When SnHfGe₂ (space group R3m) is calculated with LAK, the volume is 30 Å^3/atom. We ran PET-OMat-S (machine-learned potential) on ZrSi2N4 (space group Pm) (-1.2% uniaxial strain along [010]) and found that its strain energy is 1.904 meV/atom and its uniaxial stress (tension positive) is -4.169 GPa. When CuZnSTe (space group R3m) is calculated with r²SCAN, the E_form is -0.5 eV/atom. We ran LDA on Ti₃Co₃Ge₂Si (space group P-62m) and found that its density of states at the Fermi level is 0.967 states/eV per atom and its largest single-site spin moment (m_max) is 0.000 Bohr magnetons. We ran WC on Sr₂TiTaO₆ (space group P4/mmm) and found that its volume is 13 Å^3/atom. When fluorite-type CoSi₂ (space group Fm-3m) ([111] axis strained uniaxially by -1%) is calculated with GGA-PBEsol (remark: without LO-TO splitting), the highest-frequency Γ mode without LO–TO splitting is 353 cm⁻¹. We ran LDA on Sc2GaAlO6 (space group R3) and found that its CBM effective mass is 0.72 m_e. We ran HSE06@PBE on monoclinic ZrMo₂O₈ (space group C2/c) ((010)-plane biaxial strain: -1.5%) and found that its theoretical band gap Eg is 4.7 eV. We ran PET-MAD-S 1.6 (machine-learned potential) on Ta₅TiC₆ (space group Pmmm) and found that its volume is 11 Å^3/atom. When CdI2-type SiS₂ is calculated with PET-MAD-S 1.6 (machine-learned potential) (remark: doubtful: it includes the strain energy of another functional's geometry), the total-energy difference E − E_Ibam is 133.1 meV/atom. We ran PET-OMAD-S (machine-learned potential) on Al₁₂Sb₃PAs₈ (space group Cm) and found that its volume is 24 Å^3/atom. We ran PET-OMAD-S (machine-learned potential) on PdAu₇ (space group Cmmm) (uniaxial strain ∥ [100]: -3%, transverse dimensions constant) and found that its strain energy is 10.97 meV/atom and its uniaxial stress (tension positive) is -7.564 GPa.